compound  symmetry  case  functional  remark  surface energy [J/m²]
anatase HfO2  I41/amd  (001) surface, 7.8 Å film  MACE-MPA-0 (machine-learned potential)  -  1.24
rhombohedral YNa₃Cl₆  R-3  (11-20) surface, 14.1 Å thick film  r2SCAN  doubtful: it includes the strain energy of another functional's geometry  0.33
hexagonal Al₇Ni  P-6m2  (11-20) surface, 4.2 Å thick film  EAM (force field)  -  1.19
rhombohedral InBP₂  R3m  (11-20) surface, 5.4 Å thick film  LDA  -  0.31
PdSe2  Pa-3  (010) surface, 12.5 Å film  PBE  -  0.21
beta-NaFeO2-type MgSiN₂  -  (010) surface, 16.2 Å thick film  optB88-vdW  doubtful: it includes the strain energy of another functional's geometry  2.25
NaTl  Pm-3m  (110) surface, 16.3 Å film  MACE-MPA-0 (machine-learned potential)  -  0.26
monoclinic NbTaC₂  C2/m  (010) surface, 4.7 Å thick film  r2SCAN  -  3.46